Calculated properties

According to DFT (PBEsol), K2NiPbO4 (P2/m) (spins ferromagnetic) has a calculated band gap of 0.25 eV.
At the optB86b-vdW level, C7H8Te (P21) shows a calculated band gap of 2.57 eV.
At the rev-vdW-DF2 level, Pd2TeSeO6 (Cm, monoclinic) shows a calculated band gap of 0.85 eV.
According to HSE06 hybrid DFT, RhNi3Cu3Al (R3m, rhombohedral) has a calculated band gap of 0.00 eV.
According to DFT (PBEsol), Zn2PbSe4 (I-42m) has a calculated band gap of 0.00 eV.
According to DFT (PBEsol), CoPd2PtTe6 (R-3, rhombohedral) (at a pressure of 0.5 GPa) has a calculated band gap of 0.00 eV.
According to DFT-LDA, SrZn5 (F-43m, cubic) (lattice fixed to that of SrAg5) has a calculated band gap of 0.00 eV.
According to HSE06 hybrid DFT, Rb2PdNiH6 (P-3m1, trigonal) has a calculated band gap of 0.68 eV.